DFT results

crystal & space group & system & method & remark & result \\
\hline
Be2SSe & #115 & +1.6% uniaxial strain along [110], other dimensions held & WC & - & theoretical band gap 2.4 eV \\
Sb3AsO2S4 & #8 & - & HSE06+D3(BJ) & doubtful: it relaxed to a cell whose proportions differ from the given one's by over 8% & theoretical band gap 1.4 eV \\
Pd7Ti & #225 & -1.5% biaxial strain in the (001) plane & DFT-PBEsol & - & lowest optical phonon at the zone centre (negative if imaginary) 37.96 cm⁻¹ \\
Ba4SSe3 & R-3m & - & DFT (LDA) & - & theoretical band gap 1.7 eV \\
Sr3BN3 & #123 & - & DFT (r2SCAN) & - & energy of formation -1.1 eV per atom \\
Si4GeC3 & #215 & +0.8% biaxial strain in the (001) plane & r2SCAN+D3(BJ) & - & density of states within about 0.2 eV of the Fermi level 0.120 states/eV per atom; energy relative to the unstrained cell 1.571 meV/atom; mean in-plane stress, positive in tension 2.525 GPa \\
Cr3C & #71 & - & HSEsol & without LO-TO splitting & top optical phonon 759 cm⁻¹ \\
MnCaS2O8 & #12 & - & AM05 & - & largest spin moment on one atom 4.123 μB \\
InNbTi & #107 & - & PET-OMat-S (machine-learned potential) & - & lowest optical phonon at the zone centre (negative if imaginary) 159.5 cm⁻¹ \\
MnTiBa2O6 & #225 & - & HISS & not the ground state & shear modulus (Hill average) 132.1 GPa; Young's modulus (Hill average) 324.1 GPa; elastic constant C11 334.4 GPa; elastic constant C12 129.9 GPa; elastic constant C44 156.7 GPa; largest spin moment on one atom 2.795 μB \\
Mg3ZnAg2 & P4/mmm & - & DFT-PBEsol & - & lowest optical phonon at the zone centre (negative if imaginary) 80.28 cm⁻¹; resistivity from phonons at 300 K (in the basal plane) 5.816 μΩ cm; resistivity from phonons at 300 K (along c) 6.653 μΩ cm; electron-phonon coupling constant λ 0.321; electrons' mean free path at 300 K 17.93 nm \\
MoMnIrSi & Imm2 & - & SOGGA & - & volume 13 Å³ per atom \\